First-principles data

rutile germania in P42/mnm, point defect Si(i), at the chemical-potential limit giving the lowest formation energy, Δμ(Si) = -3.61 eV (elemental reference) by r²SCAN with HSE06 band edges (remark: a lower state may be missing; not checked against measurements) -> formation energy at the VBM for charge state +2 0.35 eV
cubic aluminum arsenide, point defect H(i), at the lowest point of the migration energy curve by r2SCAN (remark: not checked against measurements) -> trace of the relaxation volume tensor for q = +1, EF at the VBM 10.6 Å³, relaxation volume at charge +1, Fermi level at the bottom of the conduction band 7.5 Å³
process MoF3Cl2(g) + e⁻ → MoF3Cl(g) + Cl⁺(g) + 2e⁻ by PBE0-D3(BJ)//ωB97X-D3(BJ) (remark: not checked against measurements) -> thermodynamic threshold (T = 0 K) 15.42 eV
the reaction CCH2CHC* + O* → CCHCHC* + OH* on Ir(211) by optB88-vdW//rev-vdW-DF2 (remark: not checked against measurements) -> reaction energy with each species adsorbed separately 0.11 eV